Calculated properties

* Cu1 Ga1 La1 (P31m), Cu-site Pt (next to 3 Ga and 6 La), 1-in-18 replacement: vdW-DF3-opt1 (remark: doubtful: it includes the strain energy of another functional's geometry) substitution energy E_sub -1.90 eV
* (110)-oriented Ag1 Fe1 Sc2 surface (P4/mmm), thickness t = 6.6 Å: hybrid DFT (HSE06) (remark: doubtful) electron work function 3.69 eV